First-principles data

Crystal; Space group; Case; Functional; Remark; Result
tetragonal SrLaPSe; P4/mmm, tetragonal; -; DFT-r2SCAN; -; E_f -2.04 eV atom⁻¹
hexagonal Bi2Si3O9; P63/m, hexagonal; -; DFT-r2SCAN; -; "stabilization energy due to electron self-trapping 0.46 eV; self-trapped electron level depth 1.83 eV; self-trapping energy of a metal- or metalloid-centered electron polaron 0.46 eV"
trigonal Mo3N3H; P-3m1, trigonal; -; DFT-r2SCAN; -; "D_calc 8.30 g/cm³; cohesion energy 5.23 eV atom⁻¹; DOS at E_F 0.35 per eV per atom"
monoclinic strontium monogermanide (SrGe); P21/c, monoclinic; (10-4) face; DFT-r2SCAN; -; specific surface energy 0.58 J m⁻²
Li2Ba2(O2)3; P-1; -; DFT-r2SCAN; -; atomic volume 13.8 Å^3/atom
tetragonal V4Si5As3; P4mm, tetragonal; -; DFT-r2SCAN; -; "D_calc 5.60 g/cm³; energy relative to competing phases 51 meV/atom; cohesion energy 4.63 eV atom⁻¹; DOS at E_F 0.35 per eV per atom"
monoclinic RuTaO5; P2/m, monoclinic; -; DFT-r2SCAN; -; magnetic moment per atom 0.00 μB/atom
monoclinic Lu3Ta12NbO36; Pm, monoclinic; -; DFT-r2SCAN; the magnetic order is undecided; magnetic moment per atom 0.04 μB/atom